Calculated properties

compound; space group; system; functional; remark; result
aluminum nitride; P63mc, no. 186; interstitial H at the inversion domain boundary of the type IDB* on (10-10), charge +1; HSE06 on r²SCAN geometries; not checked against measurements; segregation energy for the most stable site in the planar fault, with negative values meaning binding -0.512 eV
reaction Ru(EtCp)(dmpd)* → Ru(dmpd)* + (EtCp)* on Ru(0001) precovered with 10.1 H per nm²; -; 1.59 nm² cell, dmpd: 2,4-dimethylpentadienyl; optB88-vdW//rev-vdW-DF2; "the same calculation in rev-vdW-DF2 missed its lab check on clean surfaces' barriers; the layer rearranges into a higher form than its reference, and a lower one may exist; the search may have missed a lower arrangement of the layer; DFT didn't follow the whole path; the saddle is mainly another motion than the bond's breaking"; energy barrier for the surface reaction from the adsorbed initial state 1.72 eV
molybdenum; Im-3m, no. 229; Al-O pair (Al on Mo's site and interstitial O), 108-site supercell, 1.77 Å apart, sharing no host neighbours, O beside 5 Mo; r²SCAN; -; minimum O-Mo distance 1.99 Å
CH3CH2CH3 adsorbed on the Ir(111) surface; -; -; RPBE//rev-vdW-DF2; the same calculation in rev-vdW-DF2 missed its lab check; "adsorption energy (negative values indicate binding) 0.26 eV; E_form using CH4 gas and H2 gas as references 1.86 eV"
calcium–tantalum neutral-atom pair in isolation; -; lowest electronic state found, relative to the separate atoms; scalar-relativistic CCSD(T); not checked against measurements; "interaction energy at a separation of 0.4 Å 3816.9 eV; interaction energy at a separation of 0.45 Å 2665.0 eV; interaction energy at a separation of 0.5 Å 1905.3 eV; interaction energy at a separation of 0.6 Å 1046.9 eV; interaction energy at a separation of 0.7 Å 612.5 eV; interaction energy at a separation of 0.8 Å 366.8 eV"
IGZO; P2/m, no. 10; vanadium incorporated on the Ga sublattice, with its cations ordered, in its lowest form at each charge; DD-r²SCAN; not checked against measurements; "lowest of the three principal elastic dipole components, charge +2, Fermi level pinned to the VBM (positive = lattice dilation) -0.5 eV; intermediate principal double-force moment of the defect (elastic dipole, positive = expansive), charge +2, Fermi level at the top of the valence band 3.4 eV; P_max(q = +2, E_F = E_VBM), largest eigenvalue of the elastic dipole tensor (positive = expansion) 12.0 eV"
anatase TiO2 with 1 Ca for Ti and 2 Ta for Ti in 16 formula units; -; lowest arrangement found, stress-free, space group P1, the ideal anatase cell's axes a ≤ b, single domain at 0 K and fixed strain; r²SCAN+rVV10 with PBEsol's Born charges and ε∞; "this method missed its lab check; the cell is polar, so this may be a frozen ferroelectric's response"; "mean static relative permittivity 49.3; static dielectric constant along a 59.4; static permittivity ε_b 59.8; static relative permittivity along the c axis 28.7"
electron-impact ion-pair formation from gas-phase FeF2(CO)4 giving FeF(CO)4⁺ and F⁻; -; -; PBE0-D3(BJ)//ωB97X-D3(BJ); "not checked against measurements; a ground state's spin is unsure"; thermochemical threshold at 0 K 7.76 eV
a 6-atom Mo cluster on α-cristobalite SiO2(101) with 4.9 NH2 per nm²; -; lowest form found, unreacted with the surface; r²SCAN+rVV10; "this method missed its lab check; may include a change of the surface itself; rests on an intact structure that is metastable against reacting with the surface; the surface is metastable, as it has a lower form"; "−E_form per atom of the adsorbed cluster, relative to isolated adatoms (positive = stable) 2.54 eV; detachment energy of one atom to an isolated adatom 3.80 eV; formation energy per atom relative to the bulk metal 2.91 eV; E_bind per atom, free-atom reference (positive = stable) 3.08 eV; energy to split into supported clusters of 4 and 2 atoms 4.27 eV; energy to split into supported clusters of 3 and 3 atoms 5.70 eV"
L21 AgAuZn2; -; averaged over orientations, single crystal with fully diffuse surfaces; RPBE + a Boltzmann size-effect model; "not checked against measurements; its bulk resistivity comes from a calculation that missed its lab check"; "resistivity at 295 K for a film thickness of 5 nm 16.8 μΩ·cm; resistivity at 295 K for a film thickness of 10 nm 12.8 μΩ·cm; resistivity at 295 K for a film thickness of 20 nm 10.6 μΩ·cm; resistivity at 295 K for a film thickness of 50 nm 9.27 μΩ·cm"
CH3NCH2 adsorbed on the Cu(111) surface; -; -; detailed balance with unit sticking on rev-vdW-DF2; this method missed its lab check on binding energies; "log10 of the rate constant for desorption in s⁻¹ at 200 °C 8.9; log10 of the rate constant for desorption in s⁻¹ at 300 °C 10.2; log10 of the rate constant for desorption in s⁻¹ at 400 °C 11.0"
dimolybdenum nitride; I41/amd, no. 141; randomly placed C atoms on N sites, 3.1 per 100 lattice sites, or 9% of the N sites; PBEsol; "the perfect host distorts too; even the perfect host changes shape in PBEsol, so it may not keep this structure"; "root-mean-square displacement of atoms from their ideal lattice positions 0.09 Å; largest principal strain against the perfect crystal at equal volume (in any cell, uncertain by up to 2 points) 0.7 %"